Computed values

## In$_{2}$TiBr$_{2}$I$_{4}$ (space group C2/m, no. 12)
r2SCAN results
volume per atom: 36.3 Å³ per atom

## SrMoPO2 (space group P4/mmm)
SOGGA results
E$_{form}$: -1.54 eV per atom